Calculated properties

Crystal & Space group & Case & Theory & Result \\
\hline
Ge2NdRu2 & I4/mmm, tetragonal & - & r2SCAN meta-GGA & N(E) within ~0.2 eV of E$_F$ 0.450 states/eV per atom \\
SnPS3 & R-3 & sheet, 3 layers & r2SCAN+rVV10 & electron affinity χ 4.1 eV \\
Ta$_2$WMo$_2$S$_{10}$ & #8 & - & HISS & theoretical band-gap energy 0.0 eV \\
LaNi$_2$Ga(10$\bar{1}$0) surface & #194 & 3.6 Å thick layer & r2SCAN meta-GGA & electron work function 3.0 eV \\